Cs2LuAgCl6 (Fm-3m): calculated and measured properties

Lattice constant a
- calculated, r2SCAN: 10.63 Å
- lab: 10.626 Å (elpasolite (cubic K2NaAlF6 type), powder X-ray diffraction)